Simulation summary

Compound, Space group, System, Method, Result
CaPt3Si, I4mm, "neutral Si vacancy, 25-atom cell", AM05, D(E) averaged from about 0.4 eV below to about 0.4 eV above EF 0.321 states/eV per atom
lithium hexafluorostannate, P42/mnm, "V_F (q = 0) defect (site 1 of 2), calculated in a cell of 36 atoms", r²SCAN, mean outward NN displacement Δr around the defect 0.137 angstrom; largest host-atom relaxation distance 0.331 angstrom